Simulation summary

crystal  symmetry  theory  computed bandgap difference (lowest direct − fundamental, DD-RSH-CAM) [eV]
orthorhombic NaLi2Br3  Cmc2_1  DD-RSH-CAM with spin-orbit coupling  0.00
monoclinic Cd3AsBr3  Pm  DD-RSH-CAM with spin-orbit coupling  0.00
rock salt sodium bromide  -  DD-RSH-CAM with spin-orbit coupling  0.00
cubic Cs2NaInCl6 (cesium sodium indium chloride)  Fm-3m  DD-RSH-CAM with spin-orbit coupling  0.00
rhombohedral NaLaSe2  R-3m  DD-RSH-CAM with spin-orbit coupling  0.58
cubic CsH (caesium hydride)  Pm-3m  DD-RSH-CAM with spin-orbit coupling  0.00
monoclinic TlSiH2Br  P2_1/m  DD-RSH-CAM with spin-orbit coupling  0.34
Tl2BaTe2  P-3m1  DD-RSH-CAM with spin-orbit coupling  0.02
tetragonal Na2ZnSnS4  I-4  DD-RSH-CAM with spin-orbit coupling  0.00
orthorhombic BiSI (bismuth thioiodide)  Pmmn  DD-RSH-CAM with spin-orbit coupling  0.07
trigonal K2Ga2As2O7  P-3m1  DD-RSH-CAM with spin-orbit coupling  0.16
tetragonal LiAgI2  P-4m2  DD-RSH-CAM with spin-orbit coupling  0.00
orthorhombic Bi2O2S (bismuth oxysulphide)  Pnnm  DD-RSH-CAM with spin-orbit coupling  0.44
marcasite-type OsAs2  -  DD-RSH-CAM with spin-orbit coupling  0.28
monoclinic MoO3·H2O  P2_1  DD-RSH-CAM with spin-orbit coupling  0.02
K2NaAlAs2  Ibam  DD-RSH-CAM with spin-orbit coupling  0.15